We ran r2SCAN+rVV10 on the etch step *MoO + *F → MoOF(g) (the Mo is an adatom, and takes F from the terrace) on Mo(110) with a terrace F density of 0.9 per nm² (cell area 1.12 nm²) and found that its ZPVE correction to the reaction barrier is -0.01 eV.
We ran rev-vdW-DF2 on the splitting of SiH3SiH2* into SiH3* and SiH2* on the NbSi2(10-12) surface with silicon as the outermost layer (remark: this method missed its lab check; the surface itself rearranges; the barrier may be far too high, as the path may not begin at the reactant's lowest pose) and found that its activation energy from the adsorbed reactant is 0.84 eV.
When an O atom (bonded to 3 In; 3.90 Å from the defect) at interstitial H (charge -1; as H on metal; nearest metals In at 1.9 Å, In at 1.9 Å, In at 2.4 Å, Zn at 2.7 Å and In at 3.0 Å) in amorphous In-Ga-Zn oxide (In:Ga:Zn = 10:1:1) is calculated with r2SCAN (remark: not checked against measurements; a learned potential made the glass; usually not the lowest form at this charge; without the cell's charged background, about 0.2 eV higher per unit of positive charge; with the core hole its sign may differ), the ΔE_B(O 1s, initial state) with respect to the pristine-film O average is -0.32 eV and the O 1s binding energy shift without final-state effects, relative to the same atom in the absence of the defect is -0.07 eV.
We ran DD-r2SCAN on Si on the Al site complexed with a vacancy on the Al sublattice in α-alumina (most favourable atomic arrangement for each defect charge) (remark: not checked against measurements) and found that its ε(0/−1) − E_v is 2.41 eV, its pressure coefficient of the energy separation from the VBM up to the (0/-1) level is 0 meV/GPa and its rate of change with pressure of E_C − E_T for the (0/-1) level is 50 meV/GPa.
When the band of the N-C stretch of CH2 bonded to C and N (mixed with the rock of CH3 bonded to C; the 3rd highest in wavenumber of 3 such; one mode per cell) at the reacting site after the step Hf(NEtMe)4 → Hf(NEtMe)3* + NEtMe* on Si3N4(0001) (β phase, clean surface) (simulation cell of 1.5 nm²) is calculated with r2SCAN+rVV10 (remark: the product may have lower forms), the ⟨d⟩ of the stretching bonds is 1.510 angstrom, the Cartesian force constant of the bonded pair projected onto the bond axis is 13.2 eV/Å² and the assigned motion's contribution to the vibrational band is 29 %.
We ran ωB97M-V//PBE0-D3(BJ) on the gas-phase reaction AlH2(NMe2) → AlH + HNMe2 (remark: not checked against measurements) and found that its reaction enthalpy at 298 K is 208.8 kJ mol⁻¹, its ΔG (298 K, 1 bar) is 165 kJ mol⁻¹, its ΔG (500 K, 1 bar) is 136 kJ mol⁻¹ and its ΔG (700 K, 1 bar) is 108 kJ mol⁻¹.
When a single Ni adatom on a pseudomorphic Ni bilayer on the Cu(111) surface is calculated with RPBE (remark: the same calculation in r2SCAN+rVV10 missed its lab check on metal adatoms; the added element's arrangement is assumed), the E_ads (vs. isolated atom, negative = bound) is -3.177 eV.
When the gas-phase reaction Mo(acac)3 → Mo(acac)2 + acac (acac: acetylacetonate) is calculated with optB88-vdW//PBE0-D3(BJ) (remark: not checked against measurements), the reaction enthalpy at 298 K is 418.2 kJ mol⁻¹.
When MoO2Cl2 adsorbed on a full inhibitor layer of pyridine (bound by pyridine → C5H4N* + ½ H2; 4.7 per nm²), less one molecule per cell, on bare tungsten(110) (supercell area of 1.48 nm²) is calculated with transition-state theory on optB88-vdW//r2SCAN+rVV10 (remark: not checked against measurements; it binds more strongly between the inhibitors; the adsorbed precursor has a lower state, perhaps behind a barrier; the inhibitors move aside, over an unknown barrier; with estimated vibrations), the activation energy of non-dissociative desorption at 400 °C (Arrhenius) is 1.92 eV, the log10[k_des,mol (s⁻¹)] at 250 °C is -0.5, the log10[k_des,mol (s⁻¹)] at 400 °C is 3.6 and the log10[k_des,mol (s⁻¹)] at 550 °C is 6.2.
We ran r2SCAN on a substitutional Rh impurity in Si (silicon) (μ_tot(q = +1) = 0 μB, μ_tot(q = 0) = 1 μB) (remark: the carrier changes its orbital on the way; from an extrapolated curve; such barriers missed their lab check, and real ones can be far lower) and found that its classical hole-capture energy barrier from the crossing of the configuration-coordinate curves, initial charge 0 is 0.19 eV.
We ran RPBE//rev-vdW-DF2 on fluorite-type niobium dihydride (remark: not checked against measurements) and found that its enthalpy of formation is -0.15 eV/atom.
When tetrakis(dimethylamido)hafnium adsorbed on a full inhibitor layer of butanethiol (bound by BuSH + OH* → C4H9S* + H2O; 3.0 per nm²), less one molecule per cell, on hydroxylated ZrO2(-111) in the monoclinic phase, with 4.5 bridging OH/nm² (supercell area of 1.33 nm²) is calculated with transition-state theory on r2SCAN+rVV10 (remark: not checked against measurements; with estimated vibrations), the activation energy of non-dissociative desorption at 250 °C (Arrhenius) is 1.42 eV, the base-10 logarithm of the Arrhenius A factor for non-dissociative desorption in s⁻¹ at 250 °C is 25.1, the log10[k_des,mol (s⁻¹)] at 150 °C is 8.2 and the log10[k_des,mol (s⁻¹)] at 250 °C is 11.4.